crystal & space group & functional & maximum dynamically screened moment of a d shell in the paramagnetic state [μ_B] & largest equal-time local magnetic moment of any d shell [μ_B] \\
\hline
K₂CuPbN₆O₁₂ & Fmmm & PBEsol+DMFT & 0.758 & 0.907 \\